D022 vanadium trialuminide (space group I4/mmm), (112)-oriented surface by r2SCAN+rVV10 → E_surf 1.9 J m⁻²
Sn₄ZrGa₂O₁₃ (space group P2/m), (001)-oriented surface by r2SCAN meta-GGA (remark: may be polar) → E_surf 1.3 J m⁻²
Ge₃SiO₈ (space group P3₂21), (101̄0)-oriented surface by r2SCAN meta-GGA (remark: perhaps lowered by a distortion) → E_surf 1.6 J m⁻²
nickel monophosphide (space group P6₃/mmc), (112̄1)-oriented surface, spin polarization neglected by r2SCAN meta-GGA → E_surf 1.0 J m⁻²
Co₂ZrHfLi₂Si₂ (space group P4̄m2), (111)-oriented surface, spin polarization neglected by r2SCAN meta-GGA → E_surf 2.0 J m⁻²
NiWTi₂ (space group Fm3̄m), (331)-oriented surface, spin polarization neglected by r2SCAN meta-GGA → E_surf 2.7 J m⁻²
Se8S (space group C2), (201) surface by r2SCAN meta-GGA → E_surf 0.1 J m⁻²
Mo₂Sb₂O₁₁ (space group R32), (0001)-oriented surface by r2SCAN+rVV10 → E_surf 0.2 J m⁻²
Ca₂Sr₃Ba₃Na₂B₆N₁₂ (space group P1̄), (011̄)-oriented surface by r2SCAN meta-GGA → E_surf 1.0 J m⁻²
calcium perrhenate (space group I4̄), (121)-oriented surface by r2SCAN meta-GGA (remark: perhaps lowered by a distortion) → E_surf 0.3 J m⁻²
TaZr₂C₂Sb₂ (space group R3̄m), (0001)-oriented surface by r2SCAN meta-GGA → E_surf 0.1 J m⁻²
Pt₂Rh (space group I4/mmm), (102)-oriented surface by r2SCAN+rVV10 → E_surf 2.4 J m⁻²
BeMgTe₂ (space group I4̄2d), (100)-oriented surface by r2SCAN+rVV10 → E_surf 0.7 J m⁻²
HfPd7 (space group Fm-3m), (110) surface by r2SCAN meta-GGA → E_surf 1.8 J m⁻²
AlW₂ScB₄ (space group P6₃/mmc), (0001)-oriented surface by r2SCAN meta-GGA → E_surf 2.6 J m⁻²
GaAuNi (space group P4mm), (103)-oriented surface, spin polarization neglected by r2SCAN+rVV10 → E_surf 1.4 J m⁻²